First-principles data

At the LAK on r2SCAN geometries level, a Zn atom (bonded to 4 O and 1 H; to 4 O without the defect; 1.69 Å from the defect) at an O vacancy holding two H (charge 0; as two H on metals; the missing O was bonded to 2 In, 1 Ga and 1 Zn; nearest metals Zn at 1.9 Å, In at 2.2 Å, Ga at 2.3 Å, In at 2.6 Å and Zn at 3.1 Å) in amorphous InGaZnO_x (In/Ga/Zn molar ratio 2/1/2) (remark: such values missed their lab check; a learned potential made the glass; includes a lasting rearrangement of the glass) shows a quadrupole coupling C_Q of ⁶⁷Zn of 10.0 MHz.

According to DFT-r2SCAN, F at the Σ5 (001) twist grain boundary in fcc Rh (one solute atom per 0.72 nm²) (remark: only its sign was checked against measurements) has a Rice-Wang change in the work of separation per solute atom (negative if embrittling) (solute at its most stable site on either fracture surface) of -2.60 eV and a change in the work of separation per area (solute at its most stable site on either fracture surface) of -0.58 J/m².

At the scalar-relativistic ωB97M-V level, an isolated pair of neutral O and Ga atoms (lowest electronic state found, relative to the separate atoms) (remark: not checked against measurements) shows an interaction energy (0.9 Å apart) of 56.02 eV, an interaction energy (1 Å apart) of 31.37 eV, an interaction energy (1.1 Å apart) of 16.00 eV, an interaction energy (1.2 Å apart) of 6.681 eV, an interaction energy (1.3 Å apart) of 1.239 eV and an interaction energy (1.4 Å apart) of -1.779 eV.

According to ωB97M-V with measured sublimation enthalpies and rev-vdW-DF2's formation energy of the solid, the reaction 3 Mo(C6H6)2(g) + SiH4(g) → Mo3Si(s) + 6 C6H6(g) + 2 H2(g) (remark: this method missed its lab check) has a reaction enthalpy at 298 K of -7.89 eV.

At the DD-r2SCAN level, a H–vacancy defect pair (H(i)–V(Ga)) in monoclinic IGZO (InGaZnO4) (P2/m, monoclinic) (ordered cation arrangement, net magnetization 1 μB (q = +1), 0 μB (q = 0)) (remark: one charge is never the lowest (negative U)) shows a mass-weighted displacement ΔQ between the charge states (+1/0) of 3.14 amu^½ Å and a largest displacement of an atom between the charge states (+1/0) of 0.16 Å.

According to ωB97M-V/SMD//B3LYP-D4, Si-Si bond cleavage in Si(SiH3)F2-SiH3 (a cluster model of silicon) by H2F3⁻ in aqueous solution (with 3 extra explicit water molecules and 1 M etchant, via an associative route) (remark: this method missed its lab check; no saddle was found, so a constrained structure stands in for it) has a Gibbs energy of the first transition state relative to the separated reactants (Si-F forms and H transfer, 25 °C) of 29.2 kJ/mol and a Gibbs energy of the second transition state relative to the separated reactants (Si-Si breaks, 25 °C) of 60.6 kJ/mol.

At the optB88-vdW//r2SCAN+rVV10 level, the reaction O-H* + Hf(NMe2)4 → O-Hf(NMe2)3* + HNMe2 (Hf(NMe2)4 = tetrakis(dimethylamido)hafnium) at a full inhibitor layer of trimethoxy(propyl)silane (bound by Si(nPr)(OMe)3 + H* → SiC5H13O2* + CH4O; 1.8 per nm²), less one molecule per cell, on TiN(111) + 1 ML O (next-layer N sites) + 1/3 ML H (on O) (surface cell area 1.62 nm²) (remark: not checked against measurements; other bonds change too) shows a reaction energy (from the separated reactants to the separated products) of -3.54 eV.

At the DFT-r2SCAN level, P incorporated on the O sublattice in baddeleyite-type hafnia (3-coordinate O site, mean O–Hf bond length 2.08 Å, spin-only moments 0 μB (charge +7) and 1 μB (charge +6)) (remark: it has rearranged away from the named sites; one charge is never the lowest (negative U); an unsure charge correction; the host also self-traps holes; such barriers missed their lab check, and real ones can be far lower) shows a classical capture barrier from the configuration-coordinate curves (hole capture at charge +6) of 0.01 eV and a Marcus capture barrier (hole capture at charge +6) of 0.00 eV.